First-principles data

Task: estimate the r2SCAN+rVV10 with HSE06 band edges result for P-3m1 Pr2O2S(0001) on Fm-3m MgO(100) (remark: 4f levels left out).
Answer: valence offset (film less substrate) 0.882 eV and conduction offset (film less substrate) -1.93 eV

Q: What does r2SCAN+rVV10 give for the Pd(001)/wolframite-structured ZnWO$_4$(010) interface (remark: this method failed a lab check: a work of adhesion's change between two substrates)?
A: The work of separation is 0.990 J/m², the work of adhesion (at most twice the metal's surface energy) is 0.989 J/m² and the contact angle is 122 degrees.

Task: estimate the r2SCAN+rVV10 result for Pm-3m Ni3Ge(111) on P63/mmc AuSn(0001).
Answer: shortest distance across 2.52 Å

Q: What does r2SCAN+rVV10 with HSE06 band edges give for the hexagonal Pd$_2$Si(0001)/hexagonal GdInO$_3$(11$\bar{2}$0) interface (remark: this method failed a lab check: a barrier's change between two metals on one substrate; 4f levels left out)?
A: The electron barrier is 0.546 eV and the hole barrier is 2.99 eV.

Q: What does r2SCAN+rVV10 give for the Na(110)/Al-terminated 211 MAX-structured V$_2$AlC(0001) interface?
A: The work of separation is 1.00 J/m², the work of adhesion (at most twice the metal's surface energy) is 0.526 J/m², the contact angle is 0 degrees and the spacing is 2.79 Å.

Task: estimate the r2SCAN+rVV10 result for δ-Ni$_2$Si(100)/tetragonal CuGaSe$_2$(101) (remark: this method failed a lab check: work of separation).
Answer: work of separation 1.65 J/m²

Task: estimate the r2SCAN+rVV10 result for rock-salt PaN(110)/cubic LiZn(110).
Answer: work of separation 1.75 J/m², shortest distance across 2.09 Å and contact potential -1.10 eV

Q: What does r2SCAN+rVV10 give for tetragonal BaSrTi$_2$O$_6$(110) [perovskite (100)]/tetragonal PbTiO$_3$(100)?
A: The work of separation is 2.75 J/m², the shortest distance across is 1.95 Å and the interface dipole is -2.80 eV.